Crystal & Symmetry & System & Functional & Remark & Result \\
\hline
Ti2Co2Cu2GaAl & P-4m2, No. 115 & - & SevenNet-l3i5 (machine-learned potential) & doubtful: it relaxed to a cell whose proportions differ from the given one's by over 8% & lowest optical phonon frequency at Γ (imaginary shown as negative) 95.59 1/cm \\
NbCu & P4/mmm, No. 123 & - & LAK & - & formation enthalpy 0.12 eV/atom \\
Pt3AuZn4 & P4/mmm, No. 123 & uniaxially strained by +1.5% along [100] & GGA-PBEsol & - & V/N 14.4 Å³/atom \\
RuRhAl4 & Cmmm, No. 65 & - & GGA-PBEsol & - & calculated electronic band gap 0.00 eV \\
Hf2NiSi2 & C2/m, No. 12 & (001) biaxial strain, ε = +2.4% & r²SCAN & - & average DOS within approximately ±0.2 eV of the Fermi level 0.442 states/eV per atom; strain-induced change in total energy 14.18 meV per atom; direction-averaged in-plane stress σ_ip (positive for tension) 6.299 GPa \\
Li2MgNi3H9 & P-3m1 & -1.5% biaxial strain in the (0001) plane & HSE & - & calculated electronic band gap 0.00 eV \\
Si2CN4 & Aea2, No. 41 & (010) biaxial strain, ε = -4.5% & r²SCAN & - & CBM effective mass 0.78 m0 \\
ordered W0.75Mo0.25O3 & I4mm, No. 107 & uniaxially strained by -1.2% along [100] & PET-OMAD-S (machine-learned potential) & - & strain-induced change in total energy 3.015 meV per atom; uniaxial stress σ (positive in tension) -5.698 GPa \\
Y2NiZn & P4/mmm & - & AM05 & - & formation enthalpy -0.35 eV/atom \\
La2BiSbO4Te2 & Amm2, No. 38 & - & SevenNet-l3i5 (machine-learned potential) & - & formation enthalpy -1.94 eV/atom \\
MnCu14Sn & P4/mmm & on the lattice of MnNi14Sn & r²SCAN & - & avg. NN distance r_NN 2.462 Å; average distance from the Cu site to its 12 nearest neighbors 2.509 Å \\
MgAg2TeSe4 & P2/m, No. 10 & - & SCAN+rVV10 & doubtful: it includes the strain energy of another functional's geometry & energy difference ΔE with respect to the Imma arrangement having 46% dissimilar-atom pairs 0.272 meV per atom \\